Simulation summary

compound	symmetry	theory	remark	magnetic moment [μB/atom]
Sc6Pt5	I4/mmm	r²SCAN+rVV10	the magnetic order is undecided	0.0
pentasulfur hexanitride (N₆S₅)	C2/c, #15	r²SCAN+rVV10	-	0.0
AlMgON	R3m, #160	r²SCAN+rVV10	-	0.0
CoMnP₂O₈	P2₁/m, #11	r²SCAN+U	-	0.0
Ca₁₆N₈TeF₇	P-1, #2	HSE06	the magnetic order is undecided	0.0
LiGe2N3	Cmc21	HSE06	-	0.0
Mo₂CuBiO₈	C2/m, #12	r²SCAN+rVV10	-	0.0
Ir₇Co₂₄MgSc₁₆	C2/m, #12	r2SCAN	the magnetic order is undecided	0.0
VHf₅Sr₂₄O₃₆	P-1, #2	r²SCAN0	the magnetic order is undecided	0.0
ThBC	P4₁22, #91	r2SCAN	-	0.0
PtC₆N₄H₁₂Cl₂	P-1, #2	r²SCAN+rVV10	-	0.0
TaCd₈Hg₇Se₈S₈	P1, #1	r²SCAN+rVV10	the magnetic order is undecided	0.0
Sc2Ta2C3	R-3m	r2SCAN	-	0.0
Nb₂Ti₃Ge₃	P6₃/mcm, #193	r²SCAN+rVV10	-	0.0
lithium orthotellurate (Li₆TeO₆)	R-3, #148	HSE06	-	0.0
Ti4GeSi3	P21/m	r2SCAN	-	0.0
Hf4NbN5	I4/m	PBEsol	-	0.0
Sc6Se5S	C2/m	r2SCAN	-	0.0
Sr₅Sb₃	P6₃/mcm, #193	r²SCAN+rVV10	-	0.1
AlMnY	Imma, #74	r2SCAN	-	0.0
AlCu₁₆Y₂	R3m, #160	r2SCAN	-	0.0
Rb₂CaC₂O₆	R-3m, #166	r²SCAN+rVV10	-	0.0
Bi₂Sc₃Te	P-62m, #189	r²SCAN+rVV10	-	0.0
BiSn₂Ga	I-42d, #122	PBEsol	-	0.0
SrTe₂	I4/mcm, #140	r²SCAN+rVV10	-	0.0
Sc₅Sb₃	P6₃/mcm, #193	r²SCAN+rVV10	the magnetic order is undecided	0.2
Ni9Pt2Sb	P4/mmm	r2SCAN	the magnetic order is undecided	0.5
Sr2Ag3	Cmcm	r2SCAN	-	0.0
MoW₆Ta₃	P4/mmm, #123	r2SCAN	-	0.0
Mn₁₂Th₂P₇	P-6, #174	r2SCAN	-	0.0
Li₄Ge₅O₁₂	P-1, #2	r²SCAN+rVV10	-	0.0
Ti₂CrLiN₄	Imma, #74	PBEsol	-	0.0